Simulation summary

niobium phosphide (space group #109), ε_biax = -3% in the (001) plane by PET-MAD-S 1.6 (machine-learned potential) => energy relative to the unstrained cell 30.11 meV/atom, mean in-plane stress, positive in tension -10.61 GPa
Al3N4Sc (space group #215) by SevenNet-l3i5 (machine-learned potential) => energy of formation -1.41 eV per atom
B27 iron monoboride, ε_biax = +1.2% in the (100) plane by MACE-MPA-0 (machine-learned potential) => energy relative to the unstrained cell 3.403 meV/atom, mean in-plane stress, positive in tension 5.714 GPa
Heusler TiFe2Sn (space group Fm-3m), -2.4% biaxial strain in the (001) plane, other dimensions held by PET-OMat-S (machine-learned potential) => energy relative to the unstrained cell 21.97 meV/atom, mean in-plane stress, positive in tension -11.28 GPa
Mg2Zn4S3Se3 (space group P3m1) by BLYP (remark: doubtful: it includes the strain energy of another functional's geometry) => energy of formation -1.00 eV per atom
CNNbTa (space group #156), ε_biax = -1.2% in the (0001) plane by PBE => density of states within about 0.2 eV of the Fermi level 0.365 states/eV per atom, mean Fermi velocity 4.701 10⁵ m/s
Mo3S8W (space group #25), +1.5% biaxial strain parallel to (010), zero out-of-plane strain by r2SCAN+D3(BJ) => hole mass (harmonic mean over directions) 0.671 m_e, energy relative to the unstrained cell 6.998 meV/atom, mean in-plane stress, positive in tension 4.269 GPa
FeMnP2 (space group #31), strained +4.5% in shear between [001] and [100] by PBEsol => net moment 0.22 μB per atom
AsGa3Sb2 (space group #44) by LDA (remark: without LO-TO splitting) => top optical phonon 261 cm⁻¹
Cs3RbF4 (space group Cmmm) by PBE => volume 27.4 Å³ per atom
AgCu2Pt (space group #166), uniaxially strained by +1.6% along [0001] by vdW-DF-C09 => density of states within about 0.2 eV of the Fermi level 0.365 states/eV per atom
tungsten(VI) oxide (space group #63), +2.4% biaxial strain parallel to (010), zero out-of-plane strain by vdW-DF-cx => mean electron mass 0.35 electron masses [measured: unstrained WO3 (P21/c): electron mass = 0.9 m_e (298 K, approximate value)]
AsGdZn (space group #11) by PBE+U => lattice constant a 6.931 Å, lattice constant b 4.032 Å, lattice constant c 9.032 Å, β of the conventional cell 90.10 °
InLiO (space group #123) by r²SCAN => density of states within about 0.2 eV of the Fermi level 0.127 states/eV per atom
CdHgS4Zn2 (space group #156) by PBEsol => volume 22.0 Å³ per atom
GeNi8Si7 (space group #8), ε_biax = +1.6% in the (001) plane by r²SCAN => longest distance from Ge to its first shell of neighbours 2.706 Å, strain normal to the (001) plane -1.777 %
BGaSb2 (space group #187) by rSCAN (remark: doubtful) => density of states within about 0.2 eV of the Fermi level 0.115 states/eV per atom
GaAlO3 (space group R3c), -3% biaxial strain in the (0001) plane by PET-OMat-S (machine-learned potential) => volume 9.0 Å³ per atom
siderite (ferrous carbonate) (space group #167), magnetic moments reversed on every other (10-10) plane by rVV10 => largest spin moment on one atom 3.302 μB [measured: FeCO3 (calcite type, R-3c): ordered moment = 5 μB (for Fe, neutron diffraction)]
O5TaW (space group #38), lattice fixed to that of RuWO5 by r²SCAN => density of states within about 0.2 eV of the Fermi level 0.309 states/eV per atom
titanium orthosilicate (space group #30), ε_biax = -1% in the (001) plane by r²SCAN => hole mass (harmonic mean over directions) 1.596 m_e
lanthanum hexaboride (space group #221) by PBEsol => lowest optical phonon at the zone centre (negative if imaginary) 185.5 cm⁻¹
bismuth arsenide (space group #216) by r2SCAN+D3(BJ) (remark: doubtful: it includes the strain energy of another functional's geometry) => energy relative to the R3m structure 345.3 meV/atom
AlGa3N4 (space group #6), strained +4.5% in shear between [010] and [001] by PBEsol => mean electron mass 0.21 electron masses
Al2AsGaSb2 (space group #156) by PET-OMAD-S (machine-learned potential) => volume 26.8 Å³ per atom
zinc silicon nitride (space group #156) by LDA => energy of formation -0.83 eV per atom
TiNbB2 (space group P4/mmm) by PBE => energy of formation -0.50 eV per atom
Se5Te3W4 (space group #156) by PBE+D3(BJ) => density 9.772 g/cm³, mean distance to the nearest neighbour 2.602 Å, lattice constant a 3.359 Å, lattice constant c 26.31 Å, mean distance from the W site to its 6 nearest neighbours 2.609 Å
LiNbCl6 (space group R-3), -0.8% uniaxial strain along [0001] by PBEsol => mean transverse strain 0.240 %
cubic germanium monotelluride by PBEsol => energy of formation -0.10 eV per atom [measured: GeTe (R3m): formation enthalpy = -33.5 kJ/mol]
Al2As5Ga2In (space group #8), ε_biax = -2% in the (001) plane by r²SCAN => hole mass (harmonic mean over directions) 0.192 m_e, energy relative to the unstrained cell 8.217 meV/atom, mean in-plane stress, positive in tension -2.764 GPa
MgH2 (space group Fm-3m) by WC => density of states within about 0.2 eV of the Fermi level 0.081 states/eV per atom, energy relative to the rutile structure 82.50 meV/atom